| Formula | Symmetry | Functional | B_0 [GPa] |
|---|---|---|---|
| Co2FeNi | #139 | EAM (force field) | 162 |